Calculated properties

Within r²SCAN, Rb₄PbU₃O₁₂ [Im3̄m] is found to have a Bader partial charge averaged over Rb sites of 0.86 e, a Bader partial charge averaged over Pb sites of 1.48 e, a Bader partial charge averaged over U sites of 2.97 e and a Bader partial charge averaged over O sites of -1.15 e.
Within r²SCAN, ScRh₆Sn₄ [P6̄m2] is found to have a Bader partial charge averaged over Sc sites of 1.65 e, a Bader partial charge averaged over Rh sites of -0.63 e and a Bader partial charge averaged over Sn sites of 0.53 e.
NaSrAmWO₆ [Cm] was studied in r²SCAN, where its Bader partial charge averaged over Na sites equals 0.87 e, its Bader partial charge averaged over Sr sites equals 1.64 e, its Bader partial charge averaged over Am sites equals 2.12 e, its Bader partial charge averaged over W sites equals 3.11 e and its Bader partial charge averaged over O sites equals -1.29 e.
Within r²SCAN, NiZn₂Ga [P6₃/mmc] is found to have a Bader partial charge averaged over Ni sites of -0.58 e, a Bader partial charge averaged over Zn sites of 0.20 e and a Bader partial charge averaged over Ga sites of 0.18 e.
Sr₂Sc₂Sb₂S [I4/mmm] was studied in r²SCAN+rVV10, where its Bader partial charge averaged over Sr sites equals 1.38 e, its Bader partial charge averaged over Sc sites equals 1.48 e, its Bader partial charge averaged over Sb sites equals -2.00 e and its Bader partial charge averaged over S sites equals -1.72 e.
melilite-type Gd₂Be₂GeO₇ was studied in r²SCAN, where its Bader partial charge averaged over Gd sites equals 2.21 e, its Bader partial charge averaged over Be sites equals 1.75 e, its Bader partial charge averaged over Ge sites equals 2.48 e and its Bader partial charge averaged over O sites equals -1.49 e.
Rb3AgBe2F8 [P-3m1] was studied in r²SCAN, where its Bader partial charge averaged over Rb sites equals 0.91 e, its Bader partial charge averaged over Ag sites equals 0.79 e, its Bader partial charge averaged over Be sites equals 1.78 e and its Bader partial charge averaged over F sites equals -0.89 e.
Within r²SCAN, ScAgInSn [Pmmm] is found to have a Bader partial charge averaged over Sc sites of 1.43 e, a Bader partial charge averaged over Ag sites of -0.55 e, a Bader partial charge averaged over In sites of -0.20 e and a Bader partial charge averaged over Sn sites of -0.68 e.
Ti2IrPdCu2Ga2 [P-4m2] was studied in r²SCAN, where its Bader partial charge averaged over Ti sites equals 1.46 e, its Bader partial charge averaged over Ir sites equals -1.67 e, its Bader partial charge averaged over Pd sites equals -1.17 e, its Bader partial charge averaged over Cu sites equals -0.26 e and its Bader partial charge averaged over Ga sites equals 0.22 e.
Mg6Ir11B6 [Pmmm] was studied in r²SCAN, where its Bader partial charge averaged over Mg sites equals 1.63 e, its Bader partial charge averaged over Ir sites equals -0.96 e and its Bader partial charge averaged over B sites equals 0.12 e.
Within r²SCAN, TaNbWRu [F4̄3m] is found to have a Bader partial charge averaged over Ta sites of 0.96 e, a Bader partial charge averaged over Nb sites of 1.04 e, a Bader partial charge averaged over W sites of -0.80 e and a Bader partial charge averaged over Ru sites of -1.21 e.
Within r²SCAN, Ca10(PO4)6Te [P-3] is found to have a Bader partial charge averaged over Ca sites of 1.64 e, a Bader partial charge averaged over P sites of 3.87 e, a Bader partial charge averaged over O sites of -1.59 e and a Bader partial charge averaged over Te sites of -1.39 e.
Within r²SCAN+rVV10, Rh₃TeBr₇ [P3m1] is found to have a Bader partial charge averaged over Rh sites of 0.51 e, a Bader partial charge averaged over Te sites of 0.46 e and a Bader partial charge averaged over Br sites of -0.28 e.
CsCa₂Br₅ [Immm] was studied in r²SCAN+rVV10, where its Bader partial charge averaged over Cs sites equals 0.85 e, its Bader partial charge averaged over Ca sites equals 1.58 e and its Bader partial charge averaged over Br sites equals -0.80 e.
RbK₂TlI₄ [P2/m] was studied in r²SCAN+rVV10, where its Bader partial charge averaged over Rb sites equals 0.82 e, its Bader partial charge averaged over K sites equals 0.83 e, its Bader partial charge averaged over Tl sites equals 0.61 e and its Bader partial charge averaged over I sites equals -0.77 e.
Within r²SCAN+rVV10, C₁₆H₈Br₂N₂ [Cc] is found to have a Bader partial charge averaged over C sites of 0.12 e, a Bader partial charge averaged over H sites of 0.08 e, a Bader partial charge averaged over N sites of -1.26 e and a Bader partial charge averaged over Br sites of 0.01 e.